{"compound": "B₂GeMnO₆", "space_group": "R-3", "system": "(01-12) surface plane, B-terminated, with O beneath", "method": "r2SCAN+U", "surface formation energy [J/m2]": 1.02}
{"compound": "La-Al compound LaAl", "space_group": "Cmcm", "system": "(001) surface plane, terminated by half a layer of Al, with La₂Al beneath", "method": "r²SCAN", "surface formation energy [J/m2]": 1.02}
{"compound": "alpha-quartz O₂Si", "space_group": "P3₂21", "system": "Mg on the Si site", "method": "r²SCAN", "remark": "the host may rearrange around Mg_Si(0)", "trap level E_t − E_v (1-/0) [eV]": 1.19}
{"compound": "C₈H₇CoN₃O₂S₂", "space_group": "P-1", "method": "r2SCAN+rVV10", "E_hull [meV per atom]": 362, "cohesion energy [eV atom⁻¹]": 4.83, "ρ_calc [g cm⁻³]": 1.85}
{"compound": "C₁₄H₂₀Br₃IN₂", "space_group": "C2/c", "method": "r2SCAN+rVV10", "cell volume per atom [Å³ per atom]": 12.0}
{"compound": "CaBi2O4", "space_group": "C2/c", "system": "O vacancy, site 8f at 0.1 0.06 0.28", "method": "r2SCAN with HSE06 band edges", "remark": "further charges may be stable", "trap level E_t − E_v (1+/2+) [eV]": 2.36, "trap depth E_c − E_t (1+/2+) [eV]": 1.31, "trap level E_t − E_v (0/1+) [eV]": 2.45, "trap depth E_c − E_t (0/1+) [eV]": 1.22}
{"compound": "baddeleyite-type O₂Ti", "space_group": "P2₁/c", "system": "Ga on the Ti site, in the growth regime where the defect forms most readily", "method": "r2SCAN with HSE06 band edges", "formation energy for E_F in the middle of the band gap [eV]": 0.97}
{"compound": "α-NaFeO2-type SrHfN2", "space_group": "R-3m", "system": "Mn on Hf's site", "method": "r2SCAN with HSE06 band edges", "remark": "further charges may be stable", "trap level E_t − E_v (1-/0) [eV]": 1.17, "trap depth E_c − E_t (1-/0) [eV]": 0.02}
{"compound": "Cu2MgGeTe4", "space_group": "I-42m", "system": "Cu vacancy, in the growth that favours it most", "method": "r2SCAN+rVV10 with HSE06 band edges", "formation energy for E_F in the middle of the band gap [eV]": 0.10}
{"compound": "zinc beryllium telluride (ZnBeTe₂)", "space_group": "Pmn2₁", "system": "antisite Te on the Zn sublattice", "method": "r2SCAN+rVV10 with HSE06 band edges", "E_ZPL (hole capture, initial charge -1) [eV]": 1.32, "lattice relaxation energy for hole capture by the -1 charge state [eV]": 0.72, "mean phonon energy ħω for hole capture at q = -1 [meV]": 14, "lower bound on the Huang–Rhys factor S for hole capture in charge state -1": 52.0, "crossing-point barrier for nonradiative multiphonon hole capture by the center in charge state -1 [eV]": 0.13, "peak emission energy E_em for hole capture at charge -1 (if radiative) [eV]": 0.60}
{"compound": "barium lutetium oxide (Ba₂Lu₂O₅)", "space_group": "Ima2", "system": "(110) surface plane, terminated by half a layer of Lu, with BaO beneath, from the bulk band edges", "method": "HSE", "electron affinity χ [eV]": -0.02}
{"compound": "Ge", "system": "Al–Bi defect pair (Al_{Ge}–Bi_{Ge})", "method": "HSE", "remark": "shallow levels aren't counted", "lowest-energy charge state throughout the bandgap [e]": 0}
{"compound": "CsCl-type RhSc", "system": "(111) surface plane, Sc-terminated, with Rh beneath", "method": "r²SCAN", "E_vac − E_F [eV]": 2.93}
{"compound": "Ge₂In₂O₇", "space_group": "Fd-3m", "system": "Sn on the In site", "method": "r2SCAN with HSE06 band edges", "remark": "further charges may be stable", "unpaired-electron count n_unp at a net charge of +1": 0.00, "unpaired-electron count n_unp at a net charge of 0": 1}
{"compound": "GaO₆SbSr₂", "space_group": "I4/m", "system": "neutral missing Sb atom, antimony chemical potential at its upper limit", "method": "r²SCAN", "formation enthalpy [eV]": 10.74}
{"compound": "baryte (BaO₄S)", "system": "(101) surface plane, Ba-terminated, with 2 O beneath", "method": "r²SCAN", "surface formation energy [J/m2]": 0.53}
{"compound": "Gd4MgRh", "space_group": "F-43m", "system": "(100) surface, ending in 2 Mg over Gd and 4 Gd", "method": "r²SCAN", "E_vac − E_F [eV]": 3.39}
{"compound": "silver zinc indium sulfide (AgZn₂InS₄)", "space_group": "I-42m", "system": "self-trapped electron", "method": "r²SCAN", "remark": "no self-trapped carrier was found", "self-trapping energy [eV]": 0.00}
{"compound": "Mn₂SSe₃", "space_group": "Pm", "method": "r2SCAN+rVV10", "computed monolayer bandgap E_g [eV]": 0.10, "computed smallest vertical gap between same-spin bands of the free-standing layer [eV]": 0.50}
{"compound": "titanium aluminum nitride (Ti₂AlN)", "space_group": "P6₃/mmc", "system": "(10-10) surface plane, terminated by 2 N, with Ti₂Al beneath", "method": "r²SCAN", "E_vac − E_F [eV]": 4.76}
{"compound": "Co-Pd compound CoPd", "space_group": "Cmcm", "system": "dilute Cu solute", "method": "r²SCAN", "remark": "it replaces Co; with a chemical potential of 0.0 eV for the replaced atom", "dissolution energy from the elemental solute [eV]": 0.03}
{"compound": "nickel silicide (Ni₃₁Si₁₂)", "space_group": "P321", "system": "neutral missing Ni atom, Wyckoff 2c, x = 0, y = 0, z = 0.4, nickel-rich", "method": "r²SCAN", "formation enthalpy [eV]": 0.56}
{"compound": "Nb₂SiTe₄", "space_group": "P2/m", "method": "r2SCAN+rVV10", "computed monolayer bandgap E_g [eV]": 0.00}
{"compound": "indium tin oxide (In₂SnO₅)", "space_group": "Cmcm", "system": "Al on the Sn site", "method": "r2SCAN with HSE06 band edges", "remark": "further charges may be stable", "unpaired-electron count n_unp at a net charge of +1": 0.00, "unpaired-electron count n_unp at a net charge of 0": 1, "unpaired-electron count n_unp at a net charge of -1": 0.00}